{"formula": "wurtzite AlN", "sg": "P63mc", "case": "point defect K_Al, charge +1, spin 3/2, about C3v symmetry, nucleus: K with 5 N at 2.33 to 2.92 Å, part of the defect, 2.33 Å from the atom with the most spin", "xc": "r²SCAN on HSE06 geometries", "remark": "a state with opposed spins is lower; the ground state is unsure; the isotropic part lacks core polarization", "isotropic ³⁹K hyperfine coupling a [MHz]": 16.7, "b for ³⁹K (A∥ = a + 2b) [MHz]": -1.42}